DFT results

With DFT-PBE, we obtain for C2GeSn3 (P3m1) a density of 6.171 g/cm³, a mean distance to the nearest neighbour of 2.285 Å, a lattice constant a of 3.796 Å, a lattice constant c of 9.763 Å and a mean distance from the Sn site to its first shell of neighbours of 2.271 Å. As measured, RuSi (Pm-3m) has a density of 8.5 g/cm³ (β, B2) and a = 2.9 Å (α, CsCl type). Calculations on CsCl-type RuSi with DFT-PBE yield a density of 8.444 g/cm³, a mean distance to the nearest neighbour of 2.546 Å, a lattice constant a of 2.939 Å and a mean distance from the Si site to its 8 nearest neighbours of 2.546 Å. Calculations on C2GeSi (P3m1) with DFT-PBE yield a density of 4.569 g/cm³, a mean distance to the nearest neighbour of 1.926 Å, a lattice constant a of 3.174 Å, a lattice constant c of 15.59 Å and a mean distance from the Ge site to its 4 nearest neighbours of 1.968 Å. Calculations on HfO8SiZr2 (C2/m) with DFT (r2SCAN) yield a density of 6.290 g/cm³, a mean distance to the nearest neighbour of 1.914 Å, a lattice constant a of 9.247 Å, a lattice constant b of 6.234 Å, a lattice constant c of 4.735 Å and a β of the conventional cell of 90.03 °.